Formula & Space group & System & Theory & Remark & Result \\
\hline
zircon-type HfSiO4 & - & H(i)-Va(Hf) pair & HSE06 & - & metastable (1-/0) level relative to the valence band maximum 1.17 eV; metastable (1-/0) level's depth below the conduction band minimum 6.07 eV; metastable (2-/1-) level relative to the valence band maximum 2.08 eV; metastable (2-/1-) level's depth below the conduction band minimum 5.16 eV; metastable (3-/2-) level relative to the valence band maximum 1.71 eV; metastable (3-/2-) level's depth below the conduction band minimum 5.53 eV \\
cubic In2O3 & - & N(O)-Ge(In) pair & PBE0 & the host may rearrange around Ge_In–N_O(+5); Ge_In–N_O(+5) may not be converged & (3+/5+) level relative to the valence band maximum 0.90 eV \\
Cd3SeS2 & Fdd2, orthorhombic & Se(i) & r2SCAN+rVV10 with HSE06 band edges & - & ZPL energy for electron capture by the +1 charge state 1.37 eV; Franck–Condon shift for electron capture at charge +1 0.36 eV; average vibrational quantum for electron capture by a centre of charge +1 25 meV; classical barrier for nonradiative electron capture in the +1 charge state 0.70 eV; PL peak position for radiative electron capture by the +1 charge state 1.01 eV; emission FWHM at 300 K for electron capture in charge state +1 0.33 eV \\
FeCoAl2 & I4/mmm, tetragonal & (101)-oriented surface, top layer a half-occupied layer of Fe, then Al & r²SCAN & - & shift of the outer Fe atoms toward the vacuum, relative to the slab midplane -0.22 Å \\
LaAlSi2 & P-3m1 & neutral Si vacancy, site 2d at 1/3 2/3 0.01, Si-rich & r²SCAN & - & ΔEf 0.57 eV \\
Bi2Ge2S5 & P-3m1, trigonal & (0001)-oriented surface, top layer S, then Bi & r2SCAN+rVV10 & - & shift of the outer S atoms toward the vacuum, relative to the slab midplane 0.00 Å \\
BaSr2Ga4 & Immm & (011) surface, ending in half a plane of Ba over Sr & r²SCAN & - & direction-averaged surface stress (tensile positive) 0.1 N/m \\
Rb3GePSe7 & P-1, triclinic & Va(Ge), in the growth that favours it most & r2SCAN+rVV10 with HSE06 band edges & further charges may be stable & E_f(q = 0, EF = E_VBM) 0.94 eV; E_f(q = -1, EF = E_VBM) 2.44 eV; E_f(q = -2, EF = E_VBM) 3.90 eV \\